First-principles data

CoGeSn (space group F4̄3m, no. 216) by PET-OMat-S (machine-learned potential) → VRH shear modulus G 31.89 GPa, VRH Young's modulus 86.79 GPa, single-crystal elastic constant C11 159.7 GPa, single-crystal elastic constant C12 76.19 GPa, single-crystal elastic constant C44 26.60 GPa, Poisson's ratio (Voigt–Reuss–Hill average) 0.361
BaSrAuBi (space group F-43m) by PET-MAD-S 1.6 (machine-learned potential) → VRH shear modulus G 12.85 GPa, VRH Young's modulus 34.04 GPa, single-crystal elastic constant C11 66.21 GPa, single-crystal elastic constant C12 15.31 GPa, single-crystal elastic constant C44 7.83 GPa, Poisson's ratio (Voigt–Reuss–Hill average) 0.324
CCuHf₂ (space group P6₃/mmc, no. 194) by SevenNet-l3i5 (machine-learned potential) → VRH shear modulus G 61.57 GPa, VRH Young's modulus 159.2 GPa, single-crystal elastic constant C11 213.2 GPa, single-crystal elastic constant C12 84.21 GPa, single-crystal elastic constant C13 96.43 GPa, single-crystal elastic constant C33 176.2 GPa
Ta2CO (space group P4/mmm) by MACE-MPA-0 (machine-learned potential) → VRH shear modulus G 128.9 GPa, VRH Young's modulus 349.9 GPa, single-crystal elastic constant C11 550.6 GPa, single-crystal elastic constant C12 363.3 GPa, single-crystal elastic constant C13 273.3 GPa, single-crystal elastic constant C33 762.3 GPa
NiRhSi₄ (space group R3̄m, no. 166) by PET-OMAD-S (machine-learned potential) → VRH shear modulus G 44.16 GPa, VRH Young's modulus 121.2 GPa, single-crystal elastic constant C11 214.8 GPa, single-crystal elastic constant C12 130.8 GPa, single-crystal elastic constant C13 125.6 GPa, single-crystal elastic constant C33 232.1 GPa
AgCa₂Cl₆Li (space group R3, no. 146) by GGA-PBEsol → VRH shear modulus G 10.03 GPa, VRH Young's modulus 27.39 GPa, single-crystal elastic constant C11 47.21 GPa, single-crystal elastic constant C12 28.02 GPa, single-crystal elastic constant C13 27.26 GPa
AgPS (space group Pnma, no. 62) by PET-OMat-S (machine-learned potential) → VRH shear modulus G 18.53 GPa, VRH Young's modulus 49.74 GPa, Poisson's ratio (Voigt–Reuss–Hill average) 0.342, polycrystalline longitudinal elastic wave velocity v_l 4.166 km s⁻¹, aggregate shear-wave velocity V_S 2.042 km s⁻¹, elastic Debye temperature θ_D 246.4 K
Cd8SeTe7 (space group P-42m) by Stillinger-Weber (force field) → VRH shear modulus G 20.93 GPa, VRH Young's modulus 54.16 GPa, single-crystal elastic constant C11 65.77 GPa, single-crystal elastic constant C12 32.87 GPa, single-crystal elastic constant C13 32.90 GPa, single-crystal elastic constant C33 65.72 GPa
CN₃NbZr₃ (space group Pmm2, no. 25) by PET-OMat-S (machine-learned potential) → VRH shear modulus G 137.0 GPa, VRH Young's modulus 346.2 GPa, Poisson's ratio (Voigt–Reuss–Hill average) 0.263, polycrystalline longitudinal elastic wave velocity v_l 7.665 km s⁻¹, aggregate shear-wave velocity V_S 4.347 km s⁻¹, elastic Debye temperature θ_D 627.9 K
BeO (space group P6₃/m, no. 176) by PET-OMAD-S (machine-learned potential) → VRH shear modulus G 95.27 GPa, VRH Young's modulus 240.7 GPa, single-crystal elastic constant C11 279.4 GPa, single-crystal elastic constant C12 106.3 GPa, single-crystal elastic constant C13 102.0 GPa, single-crystal elastic constant C33 352.6 GPa [measured: BeO (P63mc): Young's modulus = 350 GPa (ceramic, 99.5% BeO); BeO (wurtzite, P63mc): shear modulus = 167 GPa]
KLiSe (space group P4/nmm) by GGA-PBEsol → VRH shear modulus G 16.24 GPa, VRH Young's modulus 40.38 GPa, single-crystal elastic constant C11 53.05 GPa, single-crystal elastic constant C12 10.16 GPa, single-crystal elastic constant C13 17.60 GPa
Hf₂NZn (space group R3̄m, no. 166) by PET-OMat-S (machine-learned potential) → VRH shear modulus G 80.65 GPa, VRH Young's modulus 201.7 GPa, single-crystal elastic constant C11 274.6 GPa, single-crystal elastic constant C12 77.51 GPa, single-crystal elastic constant C13 78.11 GPa, single-crystal elastic constant C33 205.1 GPa